{"compound": "Y2Ni4ZnGa3", "space_group": "P-4m2", "method": "DFT (r2SCAN)", "resistivity times mean free path along worst axis [×10⁻¹⁶ Ω m²]": 17.8}
{"compound": "La2Pt3Ge4Si", "space_group": "P-4m2, tetragonal", "method": "DFT (r2SCAN)", "mean Bader charge (La) [e]": 1.62, "mean Bader charge (Pt) [e]": -1.23, "mean Bader charge (Ge) [e]": 0.15, "mean Bader charge (Si) [e]": -0.16}
{"compound": "SrMg2Cu", "space_group": "Cmcm, orthorhombic", "method": "DFT (r2SCAN)", "interband ε2 (0.5 eV)": 85, "interband ε2 (0.75 eV)": 40, "interband ε2 (1 eV)": 35, "interband ε2 (1.25 eV)": 19, "interband ε2 (1.5 eV)": 11, "interband ε2 (2 eV)": 15}
{"compound": "In(SeO3)F", "space_group": "P21/m, monoclinic", "method": "hybrid DFT (HSE06)", "computed least direct gap [eV]": 5.18, "computed band gap with spin-orbit coupling [eV]": 4.46}
{"compound": "CeSCl", "space_group": "P21/c, monoclinic", "method": "r²SCAN+rVV10", "computed least direct gap [eV]": 0.86}
{"compound": "Cu2HfSi", "space_group": "Cmcm, orthorhombic", "method": "DFT (r2SCAN)", "permittivity at 633 nm (ε1)": 4.2, "permittivity at 633 nm (ε2)": 24}
{"compound": "C14H13N3O4S", "space_group": "P-1", "method": "r²SCAN+rVV10", "hole mass (at 2° from [110]) [m_e]": 2.1, "hole mass (at 4° from the normal to the ab plane) [m_e]": 7.3, "hole mass (at 22° from a) [m_e]": 30}
{"compound": "Cs2Ba2(CO3)3", "space_group": "I213, cubic", "method": "DFT (r2SCAN)", "quadrupole coupling size (Ba) [MHz]": 55.1, "highest NQR line (Ba) [MHz]": 27.6, "field gradient Vzz (C) [×10²¹ V/m²]": 2.98, "field gradient's asymmetry (C)": 0.03}